Calculations on gaseous WCl2(NH2) (name: amidodichlorotungsten) with ωB97X-D3(BJ) yield a stockholder (Hirshfeld) charge on W of 0.43 e, a Hirshfeld atomic charge of each Cl of -0.19 e, a Hirshfeld charge of the amido ligand of -0.04 e, a W Hirshfeld spin population of 2.69, a Hirshfeld atomic spin population of each Cl of 0.12 and a spin population of the amido fragment from Hirshfeld analysis of 0.08.
Calculations on gaseous WF(NH2)⁺ (quartet, cation of: amidofluorotungsten) with ωB97X-D3(BJ) yield a stockholder (Hirshfeld) charge on W of 0.96 e, a stockholder (Hirshfeld) charge on F of -0.12 e, a Hirshfeld charge of the amido ligand of 0.16 e, a W Hirshfeld spin population of 2.95, a F Hirshfeld spin population of 0.05 and a spin population of the amido fragment from Hirshfeld analysis of 0.00.
With ωB97X-D3(BJ), we obtain for gaseous WF(NH2)⁻ (quartet, anion of: amidofluorotungsten) a stockholder (Hirshfeld) charge on W of -0.33 e, a stockholder (Hirshfeld) charge on F of -0.37 e, a Hirshfeld charge of the amido ligand of -0.30 e, a W Hirshfeld spin population of 2.88, a F Hirshfeld spin population of 0.06 and a spin population of the amido fragment from Hirshfeld analysis of 0.07.
Calculations on gaseous WF5(OSiMe3) (name: pentafluoro(trimethylsiloxo)tungsten) with ωB97X-D3(BJ) yield a stockholder (Hirshfeld) charge on W of 0.95 e, a Hirshfeld atomic charge of each F of -0.19 e and a Hirshfeld charge on the trimethylsiloxo ligand of 0.03 e.
Calculations on gaseous WO2(NMe2)⁻ (singlet, anion of: (dimethylamido)dioxotungsten) with ωB97X-D3(BJ) yield a stockholder (Hirshfeld) charge on W of 0.22 e, a Hirshfeld atomic charge of each O of -0.49 e and a Hirshfeld partial charge of the N(CH3)2 ligand of -0.23 e.
Calculations on gaseous WI6⁺ (doublet, rearranged, cation of: tungsten hexaiodide) with ωB97X-D3(BJ) yield a stockholder (Hirshfeld) charge on W of 0.23 e, a least positive Hirshfeld partial charge among the iodine atoms of 0.09 e, a highest Hirshfeld charge on any I atom of 0.22 e, a W Hirshfeld spin population of 0.75, a lowest spin population on an individual iodine atom from Hirshfeld analysis of 0.00 and a maximum Hirshfeld atomic spin population for I of 0.09.
With ωB97X-D3(BJ), we obtain for gaseous W(CF3)F5 (name: pentafluoro(trifluoromethyl)tungsten) a stockholder (Hirshfeld) charge on W of 0.93 e, a net Hirshfeld charge on the CF3 ligand of -0.12 e and a Hirshfeld atomic charge of each terminal F bound to the W centre of -0.16 e.
With ωB97X-D3(BJ), we obtain for gaseous WOCl (name: chlorooxotungsten) a stockholder (Hirshfeld) charge on W of 0.52 e, a stockholder (Hirshfeld) charge on O of -0.33 e, a stockholder (Hirshfeld) charge on Cl of -0.20 e, a W Hirshfeld spin population of 2.94, an O Hirshfeld spin population of -0.01 and a Cl Hirshfeld spin population of 0.07.
With ωB97X-D3(BJ), we obtain for gaseous WO2(NH2)2 (name: diamidodioxotungsten) a stockholder (Hirshfeld) charge on W of 0.82 e, a Hirshfeld atomic charge of each O of -0.36 e and a charge on each amido ligand (Hirshfeld) of -0.05 e.
Calculations on gaseous WOCl⁻ (triplet, anion of: chlorooxotungsten) with ωB97X-D3(BJ) (remark: a ground state's spin is unsure) yield a stockholder (Hirshfeld) charge on W of -0.16 e, a stockholder (Hirshfeld) charge on O of -0.46 e, a stockholder (Hirshfeld) charge on Cl of -0.38 e, a W Hirshfeld spin population of 2.04, an O Hirshfeld spin population of -0.06 and a Cl Hirshfeld spin population of 0.02.
With ωB97X-D3(BJ), we obtain for gaseous WOBr⁺ (triplet, cation of: bromooxotungsten) a stockholder (Hirshfeld) charge on W of 1.03 e, a stockholder (Hirshfeld) charge on O of -0.16 e, a stockholder (Hirshfeld) charge on Br of 0.12 e, a W Hirshfeld spin population of 1.95, an O Hirshfeld spin population of -0.06 and a Br Hirshfeld spin population of 0.10.
Calculations on gaseous WOCl4⁺ (doublet, cation of: tetrachlorooxotungsten) with ωB97X-D3(BJ) yield a stockholder (Hirshfeld) charge on W of 0.74 e, a stockholder (Hirshfeld) charge on O of -0.15 e, a least positive Hirshfeld partial charge among the chlorine atoms of 0.07 e, a highest Hirshfeld charge on any Cl atom of 0.14 e, a W Hirshfeld spin population of 0.01 and an O Hirshfeld spin population of 0.00.
Calculations on gaseous W(CO)4(NCMe) (name: (acetonitrile)tetracarbonyltungsten) with ωB97X-D3(BJ) yield a stockholder (Hirshfeld) charge on W of 0.15 e, a minimum Hirshfeld charge on a single CO ligand of -0.15 e, a max. signed Hirshfeld charge on one CO ligand of -0.05 e and a Hirshfeld charge on the acetonitrile ligand of 0.24 e.
With ωB97X-D3(BJ), we obtain for gaseous WCl4(NH2)⁻ (triplet, anion of: amidotetrachlorotungsten) a stockholder (Hirshfeld) charge on W of 0.36 e, a least positive Hirshfeld partial charge among the chlorine atoms of -0.36 e, a highest Hirshfeld charge on any Cl atom of -0.26 e, a Hirshfeld charge of the amido ligand of -0.11 e, a W Hirshfeld spin population of 1.60 and a lowest spin population on an individual chlorine atom from Hirshfeld analysis of 0.07.
Calculations on gaseous W(CO)3(NH3)⁻ (doublet, anion of: amminetricarbonyltungsten) with ωB97X-D3(BJ) yield a stockholder (Hirshfeld) charge on W of -0.15 e, a minimum Hirshfeld charge on a single CO ligand of -0.32 e, a max. signed Hirshfeld charge on one CO ligand of -0.31 e, a sum of Hirshfeld atomic charges over the NH3 ligand of 0.11 e, a W Hirshfeld spin population of 0.68 and a minimum Hirshfeld spin population on a single CO ligand of 0.02.
With ωB97X-D3(BJ), we obtain for gaseous WO2⁻ (doublet, anion of: tungsten dioxide) a stockholder (Hirshfeld) charge on W of -0.05 e, a Hirshfeld atomic charge of each O of -0.47 e, a W Hirshfeld spin population of 0.94 and a Hirshfeld atomic spin population of each O of 0.03.